Calculated properties

bare C54-TiSi2(001), reaction MoCl5 → MoCl4* + Cl* at a full inhibitor layer of (dimethylamino)trimethylsilane (bound by SiMe3(NMe2) → SiC3H9* + C2H6N*; 1.3 per nm²), 1.57 nm² cell, gas at 10 Pa
functional: transition-state theory on rev-vdW-DF2//r2SCAN+rVV10
remark: not checked against measurements; from a constrained structure, not a true saddle; the slab has a lower form; with estimated vibrations
Arrhenius activation energy of the surface reaction starting from the adsorbed state at 400 °C: 1.48 eV
log10 of the rate constant from the adsorbed state in s⁻¹ at 400 °C: 2.1
log10 of the forward rate per site in s⁻¹ at 400 °C, ignoring the reverse reaction: 2.1

Cu, interstitial B diffusion, path: the lowest for long-range travel
functional: PBEsol
remark: this method missed its lab check
migration barrier at a hydrostatic volumetric strain of -1.5%: 0.980 eV
migration barrier at a hydrostatic volumetric strain of +1.5%: 0.931 eV
E_m at -2% biaxial (111) in-plane strain, most favourable orientation: 0.755 eV
E_m at +2% biaxial (111) in-plane strain, most favourable orientation: 0.740 eV
lowest migration barrier over all orientations with uniaxial stress along [100] giving -1% strain: 0.916 eV
lowest migration barrier over all orientations with uniaxial stress along [100] giving +1% strain: 0.930 eV

freestanding Hf₀.₅Zr₀.₅O₂ membrane with (001) faces and 8 cation layers, derived from the centrosymmetric Pbcn polymorph, indices in the a, b, c = 5.0, 5.7, 5.2 Å setting, Hf/Zr alternating plane by plane, adsorbate-free
functional: HSE06 on r2SCAN+rVV10 geometries
remark: not checked against measurements
specific surface energy (mean of both faces): 1.58 J/m^2
excess energy over the monoclinic bulk crystal (space group P21/c): 432.5 meV per cation
polymorph energy of the bulk from which the slab was cut, measured from the monoclinic (P21/c) bulk: 84.5 meV per cation
absolute vacuum-level difference between the two surfaces: 0.00 eV

SrAg₂ (space group Imma), r2SCAN-relaxed structure, a < b < c
functional: r2SCAN with spin–orbit coupling
ballistic conductance per unit area across the (001) plane: 0.395 ×10¹⁵ S/m²
ballistic conductance per unit area across the (100) plane: 0.427 ×10¹⁵ S/m²
ballistic conductance per unit area across the (010) plane: 0.336 ×10¹⁵ S/m²
ballistic conductance per unit area across the (110) plane: 0.433 ×10¹⁵ S/m²
ballistic conductance per unit area across the (101) plane: 0.427 ×10¹⁵ S/m²
ballistic conductance per unit area across the (011) plane: 0.370 ×10¹⁵ S/m²

I in place of one Al atom in the top plane of the Al-terminated γ-TiAl(110) surface, indices of the four-atom cell
functional: RPBE on rescaled rev-vdW-DF2 geometries
remark: the same calculation in rev-vdW-DF2 missed its lab check on pure metals
formation energy of substitutional I on the Al site relative to HI(g) − 1/2 H₂(g) and Al(s): -0.28 eV
energy of segregation from the corresponding site 5.5 Å deep to this site (negative if favorable): -3.26 eV

wurtzite AlN with Sc on 25% of the cation sites, (0001) film at +2% biaxial strain, one quasi-random Al36Sc12N48 cell, uniform polarization reversal through the layered hexagonal structure
functional: PBEsol
P_s along c (ΔP/2): 101.3 μC/cm2

CuI surface with (110) orientation, reaction Cu* + TMEDA(g) → Cu(TMEDA)* (TMEDA = tetramethylethylenediamine) at a top Cu atom (originally bonded to 3 I), 1.52 nm² surface cell
functional: RPBE//r2SCAN+rVV10
remark: not checked against measurements; includes a rearrangement of the surface
ligand uptake energy (negative = exothermic): 0.05 eV

acid hydrolysis of the Si–O bond in the SiO₂ cluster model Si(OH)F₂-OSiH₃ by aqueous H₃O⁺, 3 added explicit waters, c(etchant) = 1 mol/L, along the associative path
functional: r2SCAN-D4/SMD//B3LYP-D4
remark: this method missed its lab check; probably too high, as the hydronium must stay beside the bond
G_TS4 − ΣG(isolated reactants) at 25 °C (cleavage of the Si–O bond and transfer of H): 65.9 kJ/mol
relative free energy of the product complex (PC) at 25 °C, with the sum of the isolated reactants set to zero: 46.0 kJ/mol

α-SnO (space group P4/nmm), Pd_Sn
functional: r2SCAN+rVV10 with HSE06 band edges
remark: a further charge may be stable; this method missed its lab check
highest stable charge q: -1 e
lower limit of the stable charge states: -2 e

single In atom on freestanding 1H-WSe₂ monolayer with two adjacent Se column vacancies (four Se atoms missing)
functional: rev-vdW-DF2 on r2SCAN+rVV10 geometries
remark: the same calculation in r2SCAN+rVV10 missed its lab check; the highest hop lies on one face, not in the crossing
transition-state energy for penetration relative to the free atom: -1.13 eV
transition-state energy for passing through the sheet, relative to an adatom on the pristine sheet: -0.42 eV

surface reaction *HCl → *Cl + *H on the Mo(321) surface already carrying 9.0 chlorine atoms per nm², surface cell area 1.11 nm²
functional: rev-vdW-DF2
remark: not checked against measurements; the layer rearranges into a higher form than its reference, and a lower one may exist
surface reaction energy ΔE, each adsorbate in its own cell: -1.27 eV

amorphous SiO₂ containing 1.4 free OH per nm², ligand transfer O* + NbF5 → O-NbF4* + F*, which hands F to a top Si atom (originally bonded to 4 O), 1.45 nm² surface cell
functional: r2SCAN+rVV10
remark: one patch of a glass that a learned potential made; the site is in a strained three-membered ring; the surface is metastable, as it has a lower form
change in zero-point energy from the adsorbed state to the transition state: 0.02 eV
zero-point vibrational energy correction to the TS energy, with separated reactants as the zero of energy: 0.08 eV
ZPE correction to the adsorption energy before reaction: 0.06 eV
ΔZPE of reaction (separated reactants → product): 0.07 eV